Calculated properties

* YPtSn (P-62m, hexagonal): DFT-PBEsol (remark: without LO-TO splitting) highest Γ-point phonon frequency 190 1/cm
* CaInF<sub>6</sub> (Fm-3m, cubic): PET-MAD-S 1.6 (machine-learned potential) (remark: without LO-TO splitting) highest Γ-point phonon frequency 540 1/cm
* Pb<sub>5</sub>S<sub>3</sub>Se<sub>2</sub> (C2/m, monoclinic): PET-OMat-S (machine-learned potential) (remark: without LO-TO splitting) highest Γ-point phonon frequency 191 1/cm
* SrZnGa (P63/mmc): PET-OMat-S (machine-learned potential) (remark: doubtful: it relaxed to a cell whose proportions differ from the given one's by over 8%; without LO-TO splitting) highest Γ-point phonon frequency 165 1/cm
* Cs<sub>2</sub>TlAs (Amm2, orthorhombic): DFT-PBEsol (remark: without LO-TO splitting) highest Γ-point phonon frequency 153 1/cm
* Hf2AlC MAX phase (P63/mmc): PET-MAD-S 1.6 (machine-learned potential) (remark: without LO-TO splitting) highest Γ-point phonon frequency 603 1/cm
* HfWN (P3m1, trigonal): PET-OMat-S (machine-learned potential) (remark: without LO-TO splitting) highest Γ-point phonon frequency 542 1/cm
* Ba<sub>4</sub>TeI<sub>4</sub> (C2/m, monoclinic): DFT (r2SCAN) (remark: without LO-TO splitting) highest Γ-point phonon frequency 126 1/cm
* BaCa2Au2 (Cmc21): DFT-PBEsol (remark: without LO-TO splitting) highest Γ-point phonon frequency 200 1/cm
* Au<sub>7</sub>Zn<sub>2</sub>Ga<sub>2</sub> (Imm2, orthorhombic): MACE-MPA-0 (machine-learned potential) (remark: without LO-TO splitting) highest Γ-point phonon frequency 166 1/cm
* MgCdZn2Te4 (R3m): PET-OMat-S (machine-learned potential) (remark: without LO-TO splitting) highest Γ-point phonon frequency 263 1/cm
* La2Cu3Al (P63/mmc): DFT-PBEsol (remark: without LO-TO splitting) highest Γ-point phonon frequency 284 1/cm
* MgYHgTl (F-43m, cubic): DFT-PBEsol (remark: without LO-TO splitting) highest Γ-point phonon frequency 173 1/cm
* YMoN<sub>3</sub> (Pmc2<sub>1</sub>, orthorhombic): SevenNet-l3i5 (machine-learned potential) (remark: without LO-TO splitting) highest Γ-point phonon frequency 783 1/cm
* Ru3CuAl8 (Immm): DFT-PBEsol (remark: without LO-TO splitting) highest Γ-point phonon frequency 437 1/cm
* Rh<sub>5</sub>CuAl<sub>4</sub> (P4/mmm, tetragonal): SevenNet-l3i5 (machine-learned potential) (remark: without LO-TO splitting) highest Γ-point phonon frequency 369 1/cm
* Ni5GeAs2 (Immm): PET-OMat-S (machine-learned potential) (remark: without LO-TO splitting) highest Γ-point phonon frequency 292 1/cm
* Ba<sub>2</sub>AuCu (R3m, rhombohedral): DFT-PBEsol (remark: without LO-TO splitting) highest Γ-point phonon frequency 148 1/cm
* In<sub>2</sub>Ga<sub>2</sub>Se<sub>3</sub>Te (Pm, monoclinic): PET-OMAD-S+D3(BJ) (machine-learned potential) (remark: without LO-TO splitting) highest Γ-point phonon frequency 263 1/cm
* Ti<sub>3</sub>Ta<sub>2</sub>Ru<sub>4</sub>Co (P4mm, tetragonal): PET-OMat-S (machine-learned potential) (remark: without LO-TO splitting) highest Γ-point phonon frequency 323 1/cm
* Hf<sub>2</sub>In<sub>4</sub>Ga (P4/mbm, tetragonal): PET-OMAD-S (machine-learned potential) (remark: without LO-TO splitting) highest Γ-point phonon frequency 195 1/cm
* NbNi<sub>2</sub>Si<sub>2</sub> (I4/mmm, tetragonal): PET-OMat-S (machine-learned potential) (remark: without LO-TO splitting) highest Γ-point phonon frequency 535 1/cm
* RbScHgBr<sub>6</sub> (P312, trigonal): DFT-PBEsol (remark: without LO-TO splitting) highest Γ-point phonon frequency 244 1/cm
* LaCuO<sub>3</sub> (Pbcm, orthorhombic): SevenNet-0 (machine-learned potential) (remark: without LO-TO splitting) highest Γ-point phonon frequency 601 1/cm
* Co<sub>2</sub>WSi<sub>2</sub> (I4/mmm, tetragonal): DFT-PBEsol (remark: without LO-TO splitting) highest Γ-point phonon frequency 585 1/cm
* Ca<sub>2</sub>MgWN<sub>4</sub> (Pmn2<sub>1</sub>, orthorhombic): DFT-PBEsol (remark: without LO-TO splitting) highest Γ-point phonon frequency 898 1/cm
* Rb<sub>2</sub>ZnAsH (P2<sub>1</sub>/m, monoclinic): PET-OMat-S (machine-learned potential) (remark: without LO-TO splitting) highest Γ-point phonon frequency 1225 1/cm
* Rh<sub>2</sub>NiZn<sub>3</sub> (P-3m1, trigonal): MACE-MPA-0 (machine-learned potential) (remark: without LO-TO splitting) highest Γ-point phonon frequency 220 1/cm
* NbPt2Pd6 (C2/m): PET-OMAD-S (machine-learned potential) (remark: without LO-TO splitting) highest Γ-point phonon frequency 207 1/cm
* Ti5RuFe4 (P4/mmm): MACE-MPA-0 (machine-learned potential) (remark: without LO-TO splitting) highest Γ-point phonon frequency 343 1/cm
* SrCuInS3 (P21/m): SevenNet-0 (machine-learned potential) (remark: without LO-TO splitting) highest Γ-point phonon frequency 261 1/cm
* V2FeNiSn2 (I-42d): DFT (r2SCAN) (remark: without LO-TO splitting) highest Γ-point phonon frequency 291 1/cm